First-principles data

r2SCAN with spin-orbit coupling gives B1 N2 Sb1 Sr3 in Pm-3m a r2SCAN Rashba fraction of the CBM spin texture of 0.00 % and a valley splitting Δv of the valence band edge at the r²SCAN level of 0.000 meV.
r2SCAN with spin-orbit coupling predicts that Ba24 Pa1 S56 Th6 Y1 in Amm2 has a r2SCAN Rashba fraction of the CBM spin texture of 0.00 % and a valley splitting Δv of the valence band edge at the r²SCAN level of 0.000 meV.
r2SCAN with spin-orbit coupling gives Ca5Ag12CdTe12 (calcium silver cadmium telluride) in P-31m a r2SCAN Rashba fraction of the CBM spin texture of 0.00 % and a valley splitting Δv of the valence band edge at the r²SCAN level of 0.000 meV.
r2SCAN with spin-orbit coupling gives Cd1 In4 Li4 S6 Se4 Zn1 in P2_1/m a r2SCAN Rashba fraction of the CBM spin texture of 0.00 % and a valley splitting Δv of the valence band edge at the r²SCAN level of 0.000 meV.
r2SCAN with spin-orbit coupling gives Cs8Li5Cu3Te8 (cesium lithium copper telluride) in P-4m2 a r2SCAN Rashba fraction of the CBM spin texture of 0.00 %, a uniaxial spin fraction at the CB edge (r2SCAN) of 50 %, an overall uniaxial spin fraction at the conduction band minimum in r²SCAN of 50 % and a valley splitting Δv of the valence band edge at the r²SCAN level of 0.000 meV.
r2SCAN with spin-orbit coupling predicts that B4 O7 Pb1 in Pmn2_1 has a r2SCAN Rashba fraction of the CBM spin texture of 0.00 % and a valley splitting Δv of the valence band edge at the r²SCAN level of 0.000 meV.